Simulation summary

At the r²SCAN-D4/SMD//B3LYP-D4 with no outer waters level, the reaction of aqueous B(C₂H₃O₂)(OH)₂ with C₂H₄O₂ to form B(C₂H₃O₂)₂(OH)(H₂O) (ligand, in any protonation state: acetate) (remark: not checked against measurements, and ωB97M-V/SMD's mean absolute error on binding constants is 9.3 log units) shows a log Keq at 25 °C of -6.5.

According to PBE0-D3(BJ)/SMD//B3LYP-D4 with no outer waters, the aqueous equilibrium [MoO2(C6H5O2)2] + C6H6O2 ⇌ [MoO(C6H4O2)(C6H5O2)2] + H2O (ligand, in any protonation state: catecholate) (remark: not checked against measurements, and ωB97M-V/SMD's mean absolute error on binding constants is 9.3 log units) has a log Keq at 25 °C of 0.5.

According to r²SCAN-D4/SMD//B3LYP-D4 with 12 explicit outer waters, the aqueous equilibrium [WO3(OH)]⁻ + C3H6O3 ⇌ [WO2(C3H4O3)(OH)(H2O)]⁻ (ligand, in any protonation state: L-lactate) (remark: not checked against measurements, and ωB97M-V/SMD's mean absolute error on binding constants is 2.5 log units) has a log Keq at 25 °C of 8.5.

At the ωB97M-V/SMD//B3LYP-D4 with no outer waters level, the aqueous equilibrium [Ti(H3SiO4)(OH)5]²⁻ + H4SiO4 ⇌ [TiO(H3SiO4)2(OH)2]²⁻ + 2 H2O (ligand, in any protonation state: silicate) (remark: not checked against measurements, and ωB97M-V/SMD's mean absolute error on binding constants is 9.3 log units) shows a log Keq at 25 °C of 8.6 and a ΔrG° at 25 °C of -49.3 kJ mol⁻¹.

According to ωB97M-V/SMD//B3LYP-D4 with 12 explicit outer waters, the ligand exchange [Ge(OH)₆]²⁻ + C₂H₆O₂ → [Ge(C₂H₄O₂)(OH)₄]²⁻ + 2 H₂O in water (ligand, in any protonation state: ethylene glycol) (remark: not checked against measurements, and ωB97M-V/SMD's mean absolute error on binding constants is 2.5 log units) has a log Keq at 25 °C of 3.8 and a ΔrG° at 25 °C of -21.4 kJ mol⁻¹.

At the ωB97M-V/C-PCM//B3LYP-D4 with no outer waters level, the reaction [Hf(OH)₂(H₂O)₆]²⁺ + C₆H₆O ⇌ [Hf(C₆H₅O)(OH)(H₂O)₆]²⁺ + H₂O in aqueous solution (ligand, in any protonation state: phenolate) (remark: not checked against measurements, and ωB97M-V/SMD's mean absolute error on binding constants is 9.3 log units) shows a log Keq at 25 °C of 1.4.

According to LC-ωPBE-D3(BJ)/SMD//B3LYP-D4 with no outer waters, the reaction [TiO(C₂H₅NO₂)(H₂O)₄]²⁺ + C₂H₅NO₂ ⇌ [TiO(C₂H₅NO₂)₂(H₂O)₃]²⁺ + H₂O in aqueous solution (ligand, in any protonation state: glycinate) (remark: not checked against measurements, and ωB97M-V/SMD's mean absolute error on binding constants is 9.3 log units) has a log Keq at 25 °C of 7.4.

At the LC-ωPBE-D3(BJ)/SMD//B3LYP-D4 with no outer waters level, ligand exchange between [TaOF₂(OH)₂(H₂O)]⁻ and HF yielding [TaOF₃(OH)(H₂O)]⁻ and H₂O in aqueous solution (remark: not checked against measurements, and ωB97M-V/SMD's mean absolute error on binding constants is 9.3 log units) shows a log Keq at 25 °C of 10.2.

At the ωB97M-V/SMD//B3LYP-D4 with no outer waters level, the aqueous equilibrium [Pt(OH)4(H2O)2] + C2H3N3 ⇌ [Pt(C2H3N3)(OH)4(H2O)] + H2O (ligand, in any protonation state: 1,2,4-triazole) (remark: not checked against measurements, and ωB97M-V/SMD's mean absolute error on binding constants is 9.3 log units) shows a log Keq at 25 °C of 7.5 and a ΔrG° at 25 °C of -42.7 kJ mol⁻¹.

At the ωB97M-V/SMD//B3LYP-D4 with no outer waters level, the aqueous equilibrium [TaO(OH)4(H2O)]⁻ + C2H5NO2 ⇌ [TaO(C2H4NO2)(OH)3]⁻ + 2 H2O (ligand, in any protonation state: acetohydroxamate) (remark: not checked against measurements, and ωB97M-V/SMD's mean absolute error on binding constants is 9.3 log units) shows a log Keq at 25 °C of 8.4 and a ΔrG° at 25 °C of -47.7 kJ mol⁻¹.

According to r²SCAN-D4/SMD//B3LYP-D4 with 12 explicit outer waters, the aqueous equilibrium [TaO(C3H2O4)(OH)2(H2O)]⁻ + C3H4O4 ⇌ [Ta(C3H2O4)(C3H3O4)(OH)3]⁻ + H2O (ligand, in any protonation state: malonate) (remark: not checked against measurements, and ωB97M-V/SMD's mean absolute error on binding constants is 2.5 log units) has a log Keq at 25 °C of 2.1.

According to ωB97M-V/C-PCM//B3LYP-D4 with no outer waters, the ligand exchange [Hf(OH)₆]²⁻ + C₂H₅NO₂ → [Hf(C₂H₃NO₂)(OH)₄]²⁻ + 2 H₂O in water (ligand, in any protonation state: acetohydroxamate) (remark: not checked against measurements, and ωB97M-V/SMD's mean absolute error on binding constants is 9.3 log units) has a log Keq at 25 °C of 7.5.

According to DLPNO-CCSD(T)/CBS//B3LYP-D4 plus ωB97M-V/SMD solvation with no outer waters, aqueous complex formation ([Zr(OH)₂(H₂O)₆]^2+ + C₂H₄O₃ = [Zr(C₂H₃O₃)(OH)(H₂O)₅]^2+ + 2 H₂O) (ligand, in any protonation state: glycolate) (remark: not checked against measurements, and ωB97M-V/SMD's mean absolute error on binding constants is 9.3 log units) has a log Keq at 25 °C of 6.1.

At the LC-ωPBE-D3(BJ)/SMD//B3LYP-D4 with no outer waters level, [TiO(OH)₄]2- + C₆H₅NO₂ = [TiO(C₆H₄NO₂)(OH)₃]2- + H₂O (aqueous) (ligand, in any protonation state: picolinate) (remark: not checked against measurements, and ωB97M-V/SMD's mean absolute error on binding constants is 9.3 log units) shows a log Keq at 25 °C of 8.7.